[r2SCAN ΔSCF] glassy InGaZnO4, Ga atom (neighbours O at 1.92, 1.95, 1.98, 2.07, 2.09 and 2.22 Å; nearest metal Zn at 2.97 Å), defect-free, quenched sample 6 (remark: not checked against measurements; a learned potential made the glass): Ga 2p core-level binding energy shift relative to the Ga average in the defect-free film = 0.11 eV